- TS-1 of the aqueous Hf–N bond cleavage of HfF3–NHHf(OH)3 (cluster representing an oxidised HfN_x surface) by HCl, 3 further explicit waters, etchant at 1 mol/L, its parts already together, a path on which the metal first binds the new group; at this point: Hf-Cl forms: ωB97M-V/SMD//B3LYP-D4 Hf-N Wiberg bond order (bond to the leaving group) 0.44, intrinsic atomic orbital charge on the central Hf 1.86 e, intrinsic atomic orbital charge on the leaving N -0.98 e, Hf-Cl Wiberg bond order (forming bond) 0.11